triclinic O7P2Ru [P-1]; r²SCAN; electron mass (at 8° from [1−11]): 3.9 m_e; electron mass (at 18° from [1−1−1]): 4.9 m_e
trigonal BrCdI [P3m1]; r2SCAN+rVV10; electron mass (in the ab plane): 0.27 m_e; electron mass (along c): 0.29 m_e
Sr2CoPN [P21/m]; r²SCAN; electron mass (along b): 1.9 m_e; electron mass (at 6° from the normal to the bc plane): 3.7 m_e; electron mass (at 6° from c): 8.2 m_e
GaSnBr3 [R3c]; r2SCAN+rVV10; electron mass (in the ab plane): 1.0 m_e; electron mass (along c): 1.1 m_e